Task: estimate the HSE06+D3 result for ordered Zr0.5Ti0.5Br4 (No. 3).
Answer: mean Ti-site bond distance (CN = 6) 2.526 Å

Q: What does r2SCAN meta-GGA give for VTi2SiC4 (No. 156)?
A: The D_calc is 3.874 g/cm3, the average nearest-neighbor distance is 1.948 Å, the cell length a is 3.212 Å, the lattice parameter c is 10.69 Å and the mean V-site bond distance (CN = 4) is 1.952 Å.